Relaxed structures from a DFT study of these cases:
- a Ga dangling bond (backed by three N) with Zn in place of the Ga near the interface of SiO2 on the polar faces of GaN
- a Ga dangling bond (backed by three N) near the interface of SiO2 on the polar faces of GaN

They can include metastable forms and reference structures, such as a clean host or a free molecule. Learned potentials proposed many of the starting structures, and made any amorphous part.

A periodic cell (Ga78H5N75O73Si33Zn, charge +2), relaxed in r2SCAN:
265
Lattice="11.4786 0 0 -0.4415 11.4701 0 0.483 -0.349 25.1699" pbc="T T T"
N 2.305 8.86 0.432
N 8.459 7.217 0.509
N 4.597 11.127 0.607
N 9.382 4.197 0.703
N 6.25 4.898 0.744
N 3.225 5.747 0.719
N 0.119 6.494 0.713
N 5.41 8.024 0.687
N 1.892 0.474 0.845
N 10.711 9.575 0.828
N 7.724 10.367 0.846
N 10.317 1.2 0.905
N 7.198 1.941 0.896
N 1.011 3.483 0.851
N 4.109 2.735 0.958
Ga 10.254 7.747 1.246
Ga 4.072 9.36 1.212
Ga 3.719 0.895 1.343
Ga 8.017 5.449 1.262
Ga 1.879 7.078 1.255
Ga 7.2 8.561 1.318
Ga 1.031 10.101 1.309
Ga 6.763 0.127 1.381
Ga 8.981 2.445 1.429
Ga 2.763 4.011 1.434
Ga 11.124 4.755 1.355
Ga 4.998 6.22 1.37
Ga 0.566 1.716 1.492
Ga 5.88 3.201 1.516
Ga 9.457 10.902 1.489
N 1.902 7.06 3.25
N 10.255 7.787 3.247
N 4.094 9.33 3.221
N 6.756 0.133 3.345
N 3.682 0.904 3.33
N 11.151 4.737 3.322
N 8.062 5.508 3.259
N 4.989 6.269 3.316
N 7.193 8.548 3.279
N 1.026 10.082 3.28
N 0.587 1.69 3.419
N 8.956 2.45 3.388
N 5.871 3.204 3.435
N 2.771 3.991 3.372
N 9.422 10.857 3.419
Ga 3.219 5.785 3.948
Ga 0.127 6.535 3.901
Ga 8.512 7.273 3.934
Ga 5.419 8.062 3.919
Ga 2.353 8.827 3.928
Ga 10.749 9.551 3.942
Ga 1.917 0.388 3.96
Ga 10.293 1.181 4.02
Ga 7.196 1.911 4.005
Ga 4.088 2.69 3.999
Ga 1.003 3.485 3.993
Ga 9.38 4.252 3.959
Ga 6.32 5.008 3.978
Ga 7.641 10.325 3.967
Ga 4.549 11.092 3.954
N 1.9 0.393 5.919
N 7.179 1.928 5.945
N 1.002 3.473 5.93
N 9.376 4.257 5.915
N 6.309 5.014 5.931
N 3.232 5.777 5.904
N 0.136 6.535 5.885
N 8.511 7.288 5.905
N 5.432 8.061 5.897
N 2.356 8.84 5.9
N 10.753 9.569 5.903
N 7.64 10.333 5.927
N 4.551 11.104 5.923
N 10.291 1.175 5.972
N 4.082 2.706 5.954
Ga 8.943 2.465 6.538
Ga 11.151 4.744 6.529
Ga 1.912 7.055 6.518
Ga 10.275 7.804 6.535
Ga 9.417 10.832 6.546
Ga 6.761 0.141 6.567
Ga 3.655 0.905 6.556
Ga 0.598 1.684 6.567
Ga 5.863 3.228 6.556
Ga 2.753 4.006 6.556
Ga 8.059 5.521 6.593
Ga 4.989 6.287 6.573
Ga 7.192 8.559 6.573
Ga 4.121 9.326 6.569
Ga 1.02 10.096 6.576
N 6.778 0.146 8.526
N 3.65 0.909 8.51
N 0.615 1.676 8.527
N 8.93 2.461 8.469
N 5.854 3.235 8.505
N 2.724 4.016 8.501
N 11.15 4.721 8.476
N 5.002 6.28 8.545
N 1.944 7.06 8.464
N 10.272 7.808 8.494
N 7.208 8.562 8.543
N 4.148 9.328 8.543
N 9.444 10.816 8.498
N 8.045 5.515 8.562
N 1.024 10.105 8.559
Ga 10.279 1.179 9.024
Ga 0.161 6.522 9.005
Ga 7.175 1.953 9.139
Ga 4.062 2.731 9.069
Ga 9.385 4.222 9.14
Ga 2.365 8.835 9.15
Ga 4.561 11.145 9.132
Ga 1.918 0.41 9.245
Ga 0.983 3.462 9.197
Ga 6.279 4.985 9.247
Ga 3.237 5.763 9.187
Ga 8.525 7.289 9.209
Ga 5.47 8.037 9.22
Ga 10.757 9.552 9.218
Ga 7.685 10.347 9.177
N 10.236 1.195 10.899
N 3.992 2.775 10.95
N 0.189 6.514 10.875
N 7.132 1.969 11.086
N 9.366 4.209 11.079
N 3.268 5.73 11.127
N 2.418 8.897 11.108
N 7.751 10.373 11.125
N 4.558 11.187 11.104
N 0.898 3.438 11.215
N 8.524 7.275 11.183
N 5.492 8.061 11.241
N 10.797 9.495 11.248
N 1.934 0.429 11.304
N 6.229 4.96 11.255
Zn 1.92 7.074 11.51
Ga 4.171 9.39 11.529
Ga 11.106 4.851 11.638
Ga 6.811 0.179 11.723
Ga 0.426 1.582 11.736
Ga 8.923 2.424 11.686
Ga 5.721 3.129 11.745
Ga 10.353 7.615 11.712
Ga 9.539 10.921 11.697
Ga 3.758 1.064 11.764
Ga 2.71 3.993 11.821
Ga 8.026 5.462 11.782
Ga 7.28 8.624 11.902
Ga 1.084 10.065 11.943
Ga 4.932 6.284 11.988
O 10.696 6.066 13.095
O 10.959 0.341 13.193
O 4.883 2.021 13.195
H 2.711 3.891 13.338
O 8.905 1.958 13.433
O 6.176 11.222 13.434
O 8.232 5.302 13.555
O 7.417 8.892 13.694
O 1.362 9.707 13.681
O 4.831 6.31 13.8
Si 9.804 0.914 14.271
Si 9.644 5.577 14.266
Si 7.068 10.308 14.42
O 3.052 7.96 14.714
O 8.49 11.088 14.727
Si 4.955 2.391 14.813
O 6.058 3.6 14.854
O 10.17 4.225 14.943
Si 2.345 9.412 14.917
O 3.544 10.524 14.915
Si 3.897 6.62 15.089
O 3.505 2.872 15.329
O 2.79 5.426 15.262
O 9.641 6.817 15.296
O 10.543 1.659 15.49
O 5.403 1.13 15.701
O 0.977 3.434 15.691
O 6.088 10.19 15.715
Si 2.481 3.978 15.928
Si 10.883 3.181 15.953
O 7.348 5.855 15.991
Si 4.706 11.013 15.956
Si 6.761 4.324 16.138
O 1.565 9.459 16.313
Si 8.504 6.944 16.431
O 4.709 6.804 16.514
O 8.186 8.526 16.626
O 7.889 3.316 16.689
O 10.518 9.842 16.832
O 5.582 4.466 17.247
O 10.326 3.357 17.477
O 2.619 4.117 17.504
Si 0.499 9.541 17.506
Si 9.033 9.642 17.465
O 4.178 10.761 17.459
O 8.138 10.979 17.643
Si 5.234 5.95 17.828
O 9.086 6.464 17.859
Si 8.789 3.21 18.045
O 0.503 8.125 18.306
O 0.927 10.75 18.516
O 6.572 6.441 18.65
O 8.532 1.819 18.804
Si 2.737 4.858 18.917
O 4.042 5.826 18.904
Si 4.859 -0.208 18.985
Si 8.001 0.303 18.952
O 9.367 9.18 18.988
O 6.409 0.224 19.075
O 8.313 4.364 19.088
Si 8.099 5.974 19.053
O 1.441 5.773 19.222
O 3.993 1.141 19.251
Si 0.972 7.273 19.604
O 2.916 3.64 19.942
Si 1.186 -0.16 20.036
O 4.014 10.036 19.996
O 1.632 1.385 20.236
Si 3.112 2.076 20.249
O 2.247 8.029 20.254
Si 9.415 10.095 20.334
O 8.134 11.072 20.305
O 8.564 6.625 20.45
O 10.686 11.085 20.453
O 11.21 7.118 20.655
Si 2.854 9.367 20.927
O 1.672 10.464 21.054
Si 9.745 7.362 21.282
O 9.454 8.949 21.464
O 3.924 2.154 21.649
O 5.414 0.059 22.316
O 3.248 8.949 22.463
Si 4.818 1.475 22.777
O 9.654 6.754 22.814
O 5.72 8.963 23.408
O 6.022 2.264 23.547
O 4.924 4.464 23.504
O 11.071 4.583 23.539
O 1.13 7.642 23.5
O 9.769 2.223 23.632
O 8.376 4.423 23.629
O 2.327 5.026 23.57
O 1.13 1.202 23.735
O 6.972 6.555 23.658
O 7.791 -0.237 23.814
O 4.283 6.9 23.79
O 8.304 8.637 23.834
Si 2.287 8.706 23.764
O 9.92 10.649 23.828
Ga 5.607 10.699 23.786
O 3.72 0.988 23.932
Ga 0.763 5.898 23.909
Si 8.53 7.052 23.932
O 1.62 10.194 23.879
Si 9.799 3.767 24.042
Ga 6.621 4.042 23.955
Ga 10.863 0.893 24.089
Si 3.773 5.379 24.09
Si 5.737 7.559 24.081
Si 2.31 0.272 24.249
Si 8.451 10.172 24.239
H 7.666 1.555 25.039
H 1.504 3.083 24.996
H 11.139 9.347 24.98
H 4.668 2.413 25.112

A periodic cell (Ga78H5N75O73Si33Zn), relaxed in HSE06:
265
Lattice="11.4786 0 0 -0.4415 11.4701 0 0.483 -0.349 25.1699" pbc="T T T"
N 2.313 8.898 0.447
N 8.471 7.258 0.517
N 4.609 11.166 0.613
N 9.394 4.236 0.712
N 6.259 4.932 0.749
N 3.235 5.784 0.73
N 0.129 6.53 0.734
N 5.424 8.064 0.701
N 10.726 9.617 0.837
N 1.907 0.512 0.859
N 10.328 1.24 0.915
N 7.212 1.978 0.901
N 1.026 3.523 0.862
N 7.737 10.401 0.851
N 4.126 2.776 0.97
Ga 4.086 9.401 1.223
Ga 8.024 5.485 1.268
Ga 1.892 7.113 1.272
Ga 10.268 7.789 1.262
Ga 7.212 8.598 1.332
Ga 1.045 10.141 1.327
Ga 6.775 0.165 1.385
Ga 3.738 0.937 1.354
Ga 8.992 2.485 1.439
Ga 2.779 4.049 1.448
Ga 11.135 4.791 1.375
Ga 5.011 6.253 1.377
Ga 0.579 1.758 1.5
Ga 5.896 3.239 1.527
Ga 9.47 10.941 1.497
N 4.109 9.374 3.224
N 6.773 0.179 3.345
N 3.701 0.95 3.332
N 11.165 4.784 3.332
N 8.078 5.554 3.26
N 5.004 6.313 3.318
N 1.916 7.105 3.253
N 10.269 7.834 3.252
N 7.209 8.592 3.283
N 1.042 10.127 3.289
N 0.603 1.739 3.42
N 8.972 2.498 3.39
N 5.891 3.25 3.438
N 2.787 4.039 3.381
N 9.437 10.904 3.42
Ga 0.141 6.585 3.908
Ga 8.526 7.318 3.941
Ga 5.433 8.106 3.922
Ga 2.369 8.869 3.934
Ga 10.759 9.599 3.949
Ga 1.933 0.439 3.957
Ga 10.309 1.232 4.019
Ga 7.213 1.959 4.009
Ga 4.109 2.739 3.998
Ga 1.019 3.534 4.003
Ga 9.393 4.299 3.966
Ga 6.335 5.056 3.982
Ga 3.234 5.836 3.955
Ga 7.654 10.373 3.967
Ga 4.566 11.137 3.955
N 1.923 0.449 5.909
N 7.207 1.978 5.944
N 4.114 2.757 5.945
N 1.024 3.528 5.937
N 9.397 4.304 5.918
N 6.331 5.065 5.929
N 3.251 5.838 5.903
N 0.154 6.591 5.883
N 8.531 7.336 5.907
N 5.451 8.108 5.893
N 2.376 8.879 5.897
N 10.768 9.62 5.905
N 7.658 10.383 5.92
N 4.573 11.149 5.917
N 10.314 1.23 5.963
Ga 3.683 0.958 6.537
Ga 8.97 2.512 6.544
Ga 2.79 4.061 6.537
Ga 11.171 4.806 6.528
Ga 1.924 7.098 6.538
Ga 10.297 7.851 6.541
Ga 1.049 10.145 6.546
Ga 9.432 10.893 6.531
Ga 6.783 0.192 6.56
Ga 0.619 1.732 6.559
Ga 5.895 3.278 6.556
Ga 8.081 5.566 6.593
Ga 5.012 6.333 6.576
Ga 7.21 8.609 6.562
Ga 4.141 9.37 6.564
N 6.8 0.205 8.511
N 3.686 0.971 8.484
N 0.64 1.733 8.525
N 8.962 2.511 8.474
N 5.897 3.29 8.504
N 2.779 4.082 8.468
N 11.17 4.801 8.469
N 5.027 6.332 8.542
N 1.939 7.107 8.488
N 10.288 7.871 8.504
N 7.216 8.621 8.527
N 4.161 9.377 8.533
N 1.06 10.167 8.511
N 9.447 10.9 8.478
N 8.073 5.562 8.558
Ga 10.299 1.24 9.039
Ga 4.099 2.794 9.047
Ga 7.206 2.004 9.144
Ga 1.032 3.558 9.113
Ga 9.417 4.273 9.144
Ga 0.163 6.583 9.066
Ga 2.372 8.885 9.143
Ga 10.78 9.657 9.131
Ga 4.585 11.197 9.105
Ga 1.964 0.454 9.186
Ga 3.262 5.827 9.195
Ga 8.517 7.344 9.17
Ga 5.482 8.089 9.21
Ga 7.695 10.404 9.162
Ga 6.308 5.045 9.252
N 10.314 1.255 10.946
N 4.053 2.825 10.924
N 0.123 6.59 10.982
N 7.18 2.004 11.098
N 0.99 3.548 11.082
N 9.414 4.234 11.067
N 3.29 5.801 11.125
N 2.416 8.963 11.085
N 10.826 9.637 11.118
N 7.759 10.427 11.101
N 4.578 11.232 11.062
N 8.515 7.346 11.167
N 5.496 8.111 11.23
N 1.984 0.485 11.282
N 6.289 5.02 11.27
Ga 10.318 7.844 11.44
Ga 0.571 1.742 11.457
Ga 4.173 9.437 11.478
Zn 1.924 7.115 11.553
Ga 6.824 0.211 11.715
Ga 3.81 1.119 11.722
Ga 8.972 2.463 11.726
Ga 5.774 3.178 11.711
Ga 11.156 4.85 11.675
Ga 9.536 10.968 11.7
Ga 2.773 4.058 11.769
Ga 8.107 5.498 11.775
Ga 7.269 8.687 11.886
Ga 1.095 10.117 11.906
Ga 4.95 6.316 11.969
O 4.886 2.034 13.172
O 10.71 -0.03 13.321
H 2.713 3.864 13.284
O 8.924 1.899 13.447
O 11.124 5.422 13.396
O 6.07 11.164 13.394
O 8.446 5.286 13.514
O 1.312 9.585 13.624
O 7.41 8.926 13.682
O 4.788 6.296 13.795
Si 9.709 0.782 14.32
Si 9.825 5.351 14.334
Si 6.946 10.291 14.428
Si 4.919 2.347 14.792
O 3.022 7.915 14.786
O 6.071 3.504 14.897
Si 2.254 9.341 14.895
O 3.397 10.504 14.917
O 8.232 11.157 14.929
Si 3.868 6.562 15.096
O 3.458 2.837 15.282
O 9.929 4.055 15.274
O 2.751 5.375 15.271
O 9.755 6.668 15.301
O 10.564 1.504 15.494
O 5.307 1.064 15.677
O 5.916 10.081 15.675
O 0.907 3.377 15.754
Si 2.426 3.921 15.909
Si 4.58 10.958 15.94
O 7.415 5.695 15.994
Si 10.835 2.998 16.061
Si 6.789 4.191 16.186
O 1.451 9.39 16.279
Si 8.584 6.783 16.402
O 4.706 6.697 16.52
O 8.207 8.359 16.611
O 7.838 3.139 16.804
O 10.445 9.793 16.869
O 5.594 4.371 17.268
O 2.638 4.034 17.481
Si 0.437 9.499 17.504
Si 8.964 9.516 17.472
O 4.081 10.726 17.457
O 10.316 3.056 17.616
O 8.025 10.816 17.696
Si 5.239 5.85 17.83
O 9.111 6.318 17.863
Si 8.761 3.034 18.137
O 0.476 8.104 18.342
O 0.888 10.725 18.485
O 6.585 6.326 18.654
O 8.445 1.667 18.916
Si 2.72 4.779 18.889
O 4.046 5.72 18.91
Si 7.914 0.15 19.005
O 9.31 9.055 18.993
Si 4.33 11.195 18.986
O 6.327 0.092 19.116
O 8.328 4.245 19.14
O 1.427 5.714 19.142
Si 8.113 5.855 19.053
O 3.947 1.094 19.258
Si 0.956 7.192 19.592
O 2.82 3.565 19.929
Si 1.127 -0.238 20.019
O 3.903 9.976 19.985
O 1.622 1.278 20.301
Si 3.08 2.019 20.274
O 2.241 7.902 20.267
Si 9.378 9.992 20.318
O 8.053 10.904 20.345
O 8.572 6.533 20.444
O 10.604 11.042 20.372
O 11.209 6.995 20.651
Si 2.781 9.274 20.928
O 1.533 10.295 21.02
Si 9.748 7.273 21.277
O 9.505 8.865 21.45
O 3.934 2.159 21.638
O 5.352 0.058 22.346
O 3.213 8.905 22.454
Si 4.832 1.5 22.789
O 9.631 6.73 22.823
O 5.731 8.996 23.424
O 6.041 2.282 23.538
O 4.929 4.518 23.515
O 9.802 2.268 23.633
O 11.076 4.627 23.558
O 2.341 5.095 23.576
O 1.103 7.696 23.557
O 8.37 4.433 23.652
O 6.981 6.603 23.674
O 7.804 -0.213 23.822
O 1.138 1.222 23.752
O 4.289 6.952 23.825
Si 2.291 8.731 23.793
O 8.341 8.674 23.827
Ga 5.619 10.737 23.785
O 9.927 10.689 23.839
Ga 0.772 5.936 23.941
Si 8.534 7.088 23.947
O 1.689 10.246 23.877
O 3.715 1.084 23.959
Ga 6.61 4.035 23.959
Ga 10.873 0.929 24.108
Si 9.805 3.806 24.058
Si 3.79 5.427 24.104
Si 5.747 7.599 24.103
Si 2.336 0.321 24.271
Si 8.463 10.204 24.252
H 7.672 1.594 25.046
H 1.519 3.125 25.01
H 11.155 9.385 24.991
H 4.679 2.445 25.125

A periodic cell (Ga78H5N75O73Si33Zn), relaxed in HSE06:
265
Lattice="11.4786 0 0 -0.4415 11.4701 0 0.483 -0.349 25.1699" pbc="T T T"
N 2.31 8.868 0.449
N 8.463 7.226 0.515
N 4.599 11.134 0.62
N 9.386 4.205 0.71
N 3.228 5.752 0.729
N 0.124 6.5 0.732
N 5.414 8.03 0.704
N 6.251 4.899 0.753
N 10.716 9.585 0.836
N 1.897 0.48 0.856
N 10.317 1.209 0.916
N 7.201 1.945 0.909
N 1.015 3.489 0.861
N 7.725 10.372 0.857
N 4.115 2.74 0.974
Ga 4.077 9.368 1.231
Ga 8.016 5.453 1.27
Ga 1.886 7.082 1.276
Ga 10.26 7.756 1.264
Ga 7.203 8.566 1.334
Ga 1.036 10.108 1.325
Ga 6.764 0.134 1.397
Ga 3.724 0.903 1.365
Ga 8.981 2.453 1.444
Ga 2.768 4.014 1.447
Ga 11.127 4.76 1.374
Ga 5.002 6.22 1.382
Ga 0.569 1.722 1.505
Ga 5.883 3.205 1.533
Ga 9.46 10.909 1.5
N 4.096 9.336 3.23
N 3.684 0.91 3.34
N 11.152 4.744 3.329
N 8.063 5.515 3.26
N 4.99 6.274 3.321
N 1.904 7.066 3.258
N 10.256 7.794 3.252
N 7.195 8.554 3.285
N 1.028 10.088 3.287
N 6.757 0.139 3.354
N 0.588 1.697 3.424
N 8.957 2.458 3.394
N 5.873 3.21 3.445
N 2.772 3.998 3.378
N 9.423 10.865 3.422
Ga 0.127 6.543 3.912
Ga 8.511 7.279 3.941
Ga 5.419 8.067 3.928
Ga 2.353 8.833 3.939
Ga 10.747 9.56 3.95
Ga 1.916 0.396 3.968
Ga 10.293 1.19 4.027
Ga 7.197 1.92 4.014
Ga 4.089 2.699 4.008
Ga 1.004 3.493 4.002
Ga 9.379 4.261 3.967
Ga 6.321 5.016 3.985
Ga 3.22 5.791 3.958
Ga 7.641 10.333 3.975
Ga 4.549 11.098 3.965
N 1.902 0.398 5.919
N 7.182 1.932 5.948
N 1.004 3.479 5.931
N 9.378 4.262 5.916
N 6.312 5.019 5.931
N 3.234 5.782 5.904
N 0.137 6.541 5.886
N 8.512 7.292 5.903
N 5.433 8.064 5.899
N 2.357 8.842 5.902
N 10.753 9.574 5.901
N 7.642 10.337 5.928
N 4.553 11.106 5.927
N 10.293 1.18 5.972
N 4.085 2.71 5.956
Ga 8.947 2.47 6.539
Ga 11.154 4.748 6.531
Ga 1.914 7.054 6.525
Ga 10.276 7.808 6.536
Ga 9.42 10.836 6.544
Ga 6.764 0.144 6.567
Ga 3.658 0.908 6.555
Ga 0.602 1.688 6.567
Ga 5.867 3.232 6.557
Ga 2.757 4.01 6.557
Ga 8.062 5.524 6.595
Ga 4.992 6.286 6.576
Ga 7.195 8.561 6.572
Ga 4.122 9.326 6.572
Ga 1.021 10.099 6.571
N 6.777 0.152 8.521
N 3.651 0.912 8.505
N 0.615 1.682 8.523
N 8.932 2.469 8.466
N 5.856 3.241 8.503
N 2.728 4.02 8.495
N 11.149 4.729 8.471
N 5.002 6.282 8.539
N 1.94 7.061 8.464
N 10.267 7.816 8.487
N 7.206 8.568 8.538
N 4.143 9.33 8.543
N 1.021 10.112 8.544
N 9.44 10.827 8.493
N 8.046 5.521 8.558
Ga 10.276 1.188 9.013
Ga 0.152 6.533 9.003
Ga 7.176 1.96 9.129
Ga 4.061 2.738 9.057
Ga 9.386 4.233 9.134
Ga 2.35 8.836 9.14
Ga 4.56 11.148 9.12
Ga 1.916 0.411 9.226
Ga 0.984 3.476 9.181
Ga 6.28 4.995 9.243
Ga 3.237 5.768 9.19
Ga 8.52 7.296 9.198
Ga 5.469 8.037 9.207
Ga 10.754 9.562 9.197
Ga 7.682 10.353 9.165
N 10.242 1.2 10.89
N 4.002 2.763 10.937
N 0.164 6.525 10.872
N 7.138 1.967 11.077
N 9.37 4.212 11.071
N 3.276 5.724 11.123
N 2.4 8.907 11.09
N 7.749 10.38 11.113
N 4.558 11.177 11.094
N 0.904 3.447 11.194
N 8.513 7.282 11.181
N 5.489 8.06 11.226
N 10.794 9.51 11.227
N 1.935 0.432 11.29
N 6.243 4.962 11.253
Zn 1.927 7.054 11.493
Ga 4.157 9.373 11.473
Ga 11.113 4.853 11.617
Ga 10.346 7.633 11.648
Ga 6.812 0.175 11.698
Ga 3.761 1.058 11.725
Ga 0.444 1.6 11.679
Ga 8.93 2.427 11.665
Ga 5.729 3.128 11.709
Ga 9.543 10.925 11.671
Ga 2.724 3.992 11.789
Ga 8.039 5.456 11.77
Ga 7.274 8.63 11.878
Ga 1.089 10.063 11.916
Ga 4.93 6.268 11.958
O 10.72 6.016 13.11
O 10.94 0.318 13.181
O 4.874 2.039 13.191
H 2.699 3.855 13.314
O 8.933 1.981 13.424
O 6.185 11.281 13.429
O 8.24 5.303 13.553
O 7.4 8.932 13.672
O 1.381 9.706 13.668
O 4.807 6.332 13.788
Si 9.807 0.914 14.247
Si 9.651 5.561 14.257
Si 7.06 10.344 14.392
O 8.475 11.114 14.738
Si 4.94 2.386 14.799
O 3.038 7.956 14.773
O 6.049 3.587 14.883
Si 2.331 9.409 14.917
O 3.531 10.514 14.943
O 10.139 4.229 15.003
Si 3.892 6.612 15.084
O 3.494 2.87 15.332
O 2.782 5.42 15.259
O 9.629 6.804 15.293
O 10.554 1.65 15.474
O 5.371 1.131 15.704
O 0.964 3.436 15.706
O 6.087 10.207 15.695
Si 2.471 3.976 15.917
Si 10.873 3.164 15.959
O 7.344 5.826 16.013
Si 4.704 11.013 15.954
Si 6.758 4.298 16.158
O 1.533 9.467 16.306
Si 8.502 6.915 16.431
O 4.709 6.764 16.517
O 7.882 3.291 16.716
O 8.178 8.492 16.654
O 10.499 9.821 16.847
O 5.593 4.438 17.278
O 10.324 3.305 17.494
O 2.617 4.12 17.493
Si 0.485 9.532 17.506
Si 9.018 9.618 17.478
O 4.208 10.753 17.47
O 8.122 10.951 17.669
Si 5.235 5.924 17.833
O 9.083 6.43 17.859
Si 8.79 3.181 18.06
O 0.508 8.118 18.313
O 0.907 10.745 18.512
O 6.571 6.414 18.663
O 8.522 1.796 18.825
Si 2.736 4.838 18.913
O 4.043 5.802 18.911
Si 4.864 -0.234 19
Si 7.998 0.28 18.976
O 9.366 9.169 19
O 6.411 0.195 19.119
O 8.324 4.341 19.103
Si 8.1 5.949 19.055
O 1.441 5.755 19.22
O 3.999 1.113 19.263
Si 0.972 7.254 19.604
O 2.908 3.61 19.924
Si 1.191 -0.18 20.038
O 4.006 10.002 19.991
O 1.655 1.355 20.258
Si 3.133 2.056 20.265
O 2.249 7.998 20.25
Si 9.425 10.082 20.342
O 8.145 11.057 20.323
O 8.568 6.612 20.443
O 10.689 11.077 20.454
O 11.206 7.096 20.649
Si 2.855 9.333 20.933
O 1.662 10.417 21.036
Si 9.743 7.345 21.285
O 9.471 8.933 21.461
O 3.962 2.165 21.644
O 5.354 0.04 22.353
O 3.241 8.909 22.457
Si 4.833 1.481 22.8
O 9.631 6.752 22.812
O 5.726 8.971 23.432
O 4.932 4.502 23.509
O 1.131 7.659 23.534
O 9.802 2.249 23.626
O 6.039 2.259 23.559
O 8.368 4.421 23.65
O 11.06 4.62 23.554
O 2.339 5.055 23.576
O 1.128 1.187 23.748
O 6.973 6.578 23.671
O 7.794 -0.236 23.827
O 4.276 6.929 23.825
O 8.322 8.65 23.838
Si 2.308 8.704 23.788
Ga 5.609 10.711 23.797
O 9.914 10.663 23.844
Ga 0.777 5.909 23.941
Si 8.526 7.064 23.947
O 1.684 10.211 23.877
O 3.702 1.059 23.952
Ga 6.607 4.014 23.969
Ga 10.862 0.904 24.112
Si 9.8 3.785 24.057
Si 3.786 5.398 24.104
Si 5.738 7.571 24.107
Si 2.327 0.289 24.268
Si 8.45 10.179 24.26
H 1.509 3.087 25.01
H 11.143 9.355 24.991
H 7.657 1.56 25.055
H 4.671 2.406 25.13
